DFT results

| crystal | symmetry | functional | result |
|---|---|---|---|
| HfAu₉ | No. 12 | r2SCAN | closest Au–Au contact distance 2.86 Å; closest Hf–Au contact distance 2.90 Å |
| LaMg₉Zn₂ | No. 141 | r2SCAN | imaginary part of the dielectric constant due to interband transitions at 0.5 eV 88; imaginary part of the dielectric constant due to interband transitions at 0.75 eV 80; imaginary part of the dielectric constant due to interband transitions at 1 eV 80; imaginary part of the dielectric constant due to interband transitions at 1.25 eV 63; imaginary part of the dielectric constant due to interband transitions at 1.5 eV 41; imaginary part of the dielectric constant due to interband transitions at 2 eV 21 |
| TaWSi₄ | No. 12 | r2SCAN | average interband dielectric loss factor ε″ over the 800–2500 nm band 14 |
| KBeSnCl₅ | No. 15 | r²SCAN+rVV10 | formation enthalpy -1.64 eV atom⁻¹ |